Q: What does Stillinger-Weber (force field) give for Cd3ZnTeS3 [R3m]?
A: The V/N is 25.6 Å3/atom.

Task: estimate the revPBE result for a HgZnSe2(11-20) slab [P3m1] (4.1 Å slab) (remark: doubtful: it includes the strain energy of another functional's geometry).
Answer: E_surf 0.08 J/m²

Task: estimate the PBE result for a Co2B(101) slab [I4/mcm] (8.1 Å slab).
Answer: average nearest-neighbor distance ⟨dNN⟩ 2.060 angstrom, film thickness measured between the outermost atomic centers 6.814 angstrom and min. internuclear distance 2.007 angstrom

Q: What does LDA give for a neutral Mo-on-Ta antisite in TaMoN2 [P-6m2] (36-atom cell)?
A: The near-Fermi-level density of states (DOS, window half-width ≈ 0.4 eV) is 0.433 states/eV per atom.